HISS+SOC run on Ba2AlIn3O8 in P3 (remark: doubtful: it includes the strain energy of another functional's geometry) finished: mixing energy relative to BaAl2O4 and BaIn2O4 in the P6322 structure = 10.82 meV atom⁻¹
PBEsol+D3(BJ) run on Ba2Al3InO8 in #143 (remark: doubtful: the cell and its end members may not have kept one structure) finished: mixing energy relative to BaAl2O4 and BaIn2O4 in the P6322 structure = 11.36 meV atom⁻¹